Calculated properties

Ag4Al3 [Immm], -1% biaxial strain in the (001) plane
functional: DFT-r2SCAN
lowest optical phonon at the zone centre (negative if imaginary): 58.19 cm⁻¹

Li2BaO2 [P-3m1]
functional: vdW-DF-cx
lowest optical phonon at the zone centre (negative if imaginary): 145.8 cm⁻¹

triclinic KB3S5 [#1]
functional: DFT-r2SCAN
lowest optical phonon at the zone centre (negative if imaginary): 71.44 cm⁻¹
mean electronic relative permittivity: 4.033
long-wavelength refractive index (mean over directions): 2.008

MnCo [Pm-3m], +3.6% biaxial strain in the (110) plane, other dimensions held
functional: DFT-r2SCAN
lowest optical phonon at the zone centre (negative if imaginary): 232.5 cm⁻¹

monoclinic Ca2N2F [#15], +2% biaxial strain parallel to (001)
functional: PET-OMat-S (machine-learned potential)
lowest optical phonon at the zone centre (negative if imaginary): 129.0 cm⁻¹

cubic mercury telluride [#216], -1.2% biaxial strain parallel to (001)
functional: PET-MAD-S 1.6+D3(BJ) (machine-learned potential)
lowest optical phonon at the zone centre (negative if imaginary): 106.1 cm⁻¹
mean lattice thermal conductivity at 300 K: 1.173 W/(m K)
lattice thermal conductivity across the c axis at 300 K: 1.153 W/(m K)
lattice thermal conductivity along the c axis at 300 K: 1.213 W/(m K)
mean lattice thermal conductivity at 300 K with a single isotope of each element: 1.176 W/(m K)
measured: HgTe (F-43m): thermal conductivity 2 W/(m K) (298 K, undoped); unstrained HgTe (F-43m): thermal conductivity 0.02 W/(cm K), or 2 W/(m K)

tetragonal CuSrAsF [#129]
functional: HSEsol
lowest optical phonon at the zone centre (negative if imaginary): 61.58 cm⁻¹

tetragonal CuPS3 [#136], at 8 GPa
functional: DFT-PBEsol
lowest optical phonon at the zone centre (negative if imaginary): 35.79 cm⁻¹

tetragonal RbIF [#139], lattice parameters set to CsIF values
functional: PET-MAD-S 1.6 (machine-learned potential)
lowest optical phonon at the zone centre (negative if imaginary): 24.88 cm⁻¹

tetragonal Pt2FeMg [#123], +1% biaxial strain parallel to (001)
functional: rVV10
lowest optical phonon at the zone centre (negative if imaginary): 76.37 cm⁻¹

tetragonal Cu4Pt [#87]
functional: DFT-PBEsol
lowest optical phonon at the zone centre (negative if imaginary): 135.8 cm⁻¹

cubic AgPdZrMg [#216]
functional: SevenNet-0 (machine-learned potential)
lowest optical phonon at the zone centre (negative if imaginary): 76.06 cm⁻¹